| Formula | Symmetry | Method | ωp [eV] | Root mean square (RMS) electron velocity on the Fermi surface [×10⁵ m/s] | Product of resistivity and mean free path [×10⁻¹⁶ Ω m²] | Minimum plasma energy ħω_p [eV] | Maximum plasma frequency [eV] | Best-axis ρλ [×10⁻¹⁶ Ω m²] |
|---|---|---|---|---|---|---|---|---|
| Mg3AlSn2 | Cmmm, #65 | r2SCAN | 8.26 | 12.4 | 9.23 | 7.45 | 8.82 | 8.37 |
| Sr2Au3Ga4Sn | P-4m2, #115 | r2SCAN | 4.92 | 7.43 | 15.5 | 3.50 | 5.49 | 12.5 |
| Nb2Fe6B | I4/mmm, #139 | r2SCAN | 2.33 | 1.82 | 18.1 | 2.31 | 2.35 | 17.5 |
| LaPd2CuGa2 | Cmmm, #65 | r2SCAN | 4.91 | 5.08 | 11.4 | 3.78 | 6.13 | 8.13 |
| HfFeP | P-62m, #189 | r2SCAN | 2.09 | 2.95 | 35.3 | 1.34 | 3.08 | 17.1 |
| Ca2La4As3N2 | I4/mmm | r2SCAN+rVV10 | 2.04 | 4.05 | 50.7 | 0.42 | 2.48 | 34.4 |
| Rh5Zn2SnB2 | P4/mbm, #127 | r2SCAN | 2.74 | 4.00 | 30.5 | 2.34 | 3.41 | 21.3 |
| CoIrCl6 | P1, #1 | r2SCAN+U+rVV10 | 1.05 | 1.24 | 60.6 | 0.90 | 1.20 | 48.6 |
| PdAg4Au5 | P4/mmm | r2SCAN | 7.40 | 11.0 | 10.6 | 6.98 | 7.61 | 9.55 |
| TiFeSn | Pnma | r2SCAN | 1.96 | 2.37 | 37.7 | 1.87 | 2.09 | 33.4 |
| YZrRh2 | P4/mmm, #123 | r2SCAN | 5.11 | 5.18 | 10.4 | 4.87 | 5.54 | 9.55 |
| Sc3S4 | C2/m, #12 | r2SCAN | 2.13 | 3.03 | 35.3 | 0.94 | 2.85 | 19.7 |
| Sr2ScGeSe5 | Cmc21 | r2SCAN+rVV10 | 1.94 | 7.87 | 105 | 0.07 | 3.34 | 35.4 |
| Sr6NiZn | Amm2, #38 | r2SCAN | 2.20 | 3.35 | 36.1 | 2.17 | 2.25 | 34.0 |
| LaNiIrSn2 | P4/nmm | r2SCAN | 3.70 | 5.01 | 18.8 | 2.85 | 4.06 | 15.7 |
| Y2CuN | Cmcm, #63 | r2SCAN | 2.50 | 3.09 | 27.5 | 1.74 | 3.02 | 17.8 |
| Mg3Pd12Sn | P4/mmm, #123 | r2SCAN | 3.84 | 3.45 | 14.3 | 3.16 | 4.14 | 12.5 |
| Hf6ZnSb2 | P-62m, #189 | r2SCAN | 2.80 | 4.10 | 25.7 | 1.73 | 4.19 | 11.5 |
| Mg2Co3Ga5 | C2/c | r2SCAN | 2.23 | 2.75 | 29.4 | 2.01 | 2.45 | 25.1 |
| Au7GaBi2 | P-4m2 | r2SCAN | 4.51 | 6.67 | 17.4 | 3.17 | 5.05 | 14.2 |
| La2YCo2B2N3 | I4/mmm, #139 | r2SCAN | 2.63 | 3.83 | 28.8 | 2.09 | 2.86 | 23.5 |
| La2Pd4AuAs3 | P-4m2, #115 | r2SCAN | 3.56 | 4.51 | 19.3 | 2.15 | 4.08 | 15.2 |
| CeIrSn | P-62m, #189 | r2SCAN | 1.39 | 1.35 | 47.4 | 0.99 | 1.96 | 26.4 |
| IrZnIn | Pmmm, #47 | r2SCAN | 6.76 | 11.1 | 12.1 | 5.61 | 7.44 | 10.7 |
| NiRhCu6 | Amm2, #38 | r2SCAN | 4.03 | 3.86 | 12.9 | 3.20 | 4.56 | 10.9 |
| La4PtTe2S | P2/m, #10 | r2SCAN+rVV10 | 2.30 | 3.27 | 32.3 | 1.68 | 2.62 | 25.5 |
| Cu8Au4Ga | Pmm2, #25 | r2SCAN | 5.60 | 8.20 | 14.1 | 4.99 | 6.21 | 11.7 |
| Mg8IrAg2 | C2/m, #12 | r2SCAN | 5.33 | 7.82 | 14.2 | 4.42 | 5.89 | 11.6 |
| Ba3Ag4Au4 | Immm | r2SCAN | 3.52 | 6.49 | 27.3 | 2.70 | 3.96 | 21.8 |
| Sc2ZrCo | P4/mmm, #123 | r2SCAN | 2.89 | 3.09 | 19.9 | 1.82 | 3.30 | 15.9 |
| CeRuIn | C2/m, #12 | r2SCAN | 2.29 | 2.61 | 26.2 | 1.68 | 2.78 | 19.2 |
| Ba3Pt4In2 | C2/m, #12 | r2SCAN | 3.07 | 5.32 | 28.8 | 2.26 | 3.62 | 21.3 |